Crystal, Space group, System, Theory, Lowest optical phonon at the zone centre (negative if imaginary) [cm⁻¹]
B1 lanthanum phosphide, -, "under biaxial strain of +2.4% in the (001) plane, other dimensions fixed", PBE, 118.2
BiHgCa, P-62m, -, MACE-MPA-0 (machine-learned potential), -26.76